First-principles data

| crystal | space group | case | functional | result |
|---|---|---|---|---|
| vanadium thallium fluoride (VTl2F4) | I4/mmm | biaxial ε∥ = -3%, (110) plane | HSE06 hybrid DFT | largest spin moment on one atom 2.690 μB |
| MnCoLi2 | P4/mmm | - | PET-OMat-S (machine-learned potential) | lowest optical phonon at the zone centre (negative if imaginary) 142.8 cm⁻¹ |
| CaPdBN | P4/nmm | - | GGA-PBEsol | shear modulus (Hill average) 72.02 GPa; Young's modulus (Hill average) 183.1 GPa; elastic constant C11 203.7 GPa; elastic constant C12 93.17 GPa; elastic constant C13 83.75 GPa; elastic constant C33 279.8 GPa |
| Au-Mg compound Au8Mg3 | C2/m | - | AM05 | density of states within about 0.4 eV of the Fermi level 0.263 states/eV per atom |
| Ru-Ni compound Ru7Ni | P2/m | constrained to the Fe7Ni lattice | r2SCAN meta-GGA | density of states within about 0.2 eV of the Fermi level 1.063 states/eV per atom |
| Zr4Ir4FeCoNi2Al4 | I-42m | biaxial ε∥ = +4.5%, (001) plane | GGA-PBEsol | lattice constant a 6.442 Å; lattice constant c 11.78 Å; density 10.01 g/cm³; mean distance to the nearest neighbour 2.708 Å; shortest distance from Ir to its first shell of neighbours 2.709 Å; longest distance from Ir to its first shell of neighbours 2.719 Å |
| C6H7N3O3 | P21/c | +0.8% biaxial strain in the (001) plane | r2SCAN meta-GGA | theoretical smallest direct gap 3.415 eV |
| vanadium chromium germanide (V3Cr3Ge2) | R32 | - | r2SCAN meta-GGA | volume 12 Å³/atom |